DFT results

formula, symmetry, system, method, binding energy of one added H atom [eV], volume that one added H atom takes up [Å³], change of the cell's net moment with one H atom added [μB]
cubic In₈Au₈Hf₇Sc, "F4̄3m, cubic", H in an interstitial position (Hᵢ), r²SCAN, -0.35, 2.0, 0.00